DFT results

Task: estimate the PW91 result for trigonal Ga2Cu (P-3m1, trigonal).
Answer: near-Fermi-level density of states (DOS, window half-width ≈ 0.2 eV) 0.287 states/eV per atom and average vF 10.71 10⁵ m/s

Task: estimate the RPBE result for trigonal InGaBSb3 (P3m1, trigonal).
Answer: near-Fermi-level density of states (DOS, window half-width ≈ 0.2 eV) 0.103 states/eV per atom

Task: estimate the GGA-PBE result for InGaAsSb (R3m) (+3.6% biaxial strain in the (0001) plane, other dimensions held).
Answer: near-Fermi-level density of states (DOS, window half-width ≈ 0.2 eV) 0.119 states/eV per atom, strain energy Es 22.32 meV atom⁻¹ and mean biaxial stress (tension positive) 3.049 GPa

Q: What does DFT-LDA give for hexagonal Cs6PAs (P-6m2, hexagonal) (remark: doubtful)?
A: The near-Fermi-level density of states (DOS, window half-width ≈ 0.2 eV) is 0.151 states/eV per atom.